{"formula": "Pb4Cd2Se5Te", "sg": "P-3m1", "case": "(10-10) surface, 3.7 Å film", "xc": "optB88-vdW", "surface energy σ [J/m2]": 0.48}
{"formula": "Ge5 Sn1 Te6", "sg": "Pm", "case": "Te_{i}⁰ defect, 24-site supercell, all Δμ = 0 relative to the elemental phases", "xc": "r2SCAN+SOC", "remark": "doubtful: it includes the strain energy of another functional's geometry", "formation energy E_f [eV]": 2.32}
{"formula": "Pd5Zn2Al", "sg": "I4/mmm", "case": "(100) surface, 10.0 Å film", "xc": "DFT-PBEsol", "surface energy σ [J/m2]": 1.68}
{"formula": "Ga1 Ni3 Pt4", "sg": "I4/mmm", "xc": "DFT (r2SCAN)", "remark": "doubtful", "volume [A^3/atom]": 13.4}
{"formula": "Sn4GeTe5", "sg": "I4", "xc": "HSEsol", "computed minimum direct band gap [eV]": 0.720}
{"formula": "Bi2GeO5", "sg": "Cm", "measured": "Bi2GeO5 (orthorhombic, Cmc21): optical gap 3.35 eV (powder, nanostructure, from absorption edge near 370 nm, nanosheet microflowers, UV-vis diffuse reflectance)", "xc": "hybrid DFT (HSE06)", "computed width of the largest electronic gap close to EF [eV]": 3.020, "computed electronic gap between occupied and empty levels [eV]": 3.020}
{"formula": "Cu2 Te3 Zr1", "sg": "C2/m", "case": "P_{Te} defect (next to 2 Cu and 2 Zr), 1 out of 12", "xc": "DFT-PBEsol", "remark": "doubtful: it relaxed to a cell whose proportions differ from the given one's by over 8%", "substitutional energy [eV]": 0.53}
{"formula": "Fe4 Sn6 Y1", "sg": "I-42m", "case": "(001) face, film thickness 14.1 Å", "xc": "hybrid DFT (HSE06)", "net magnetization [μB/atom]": 0.94}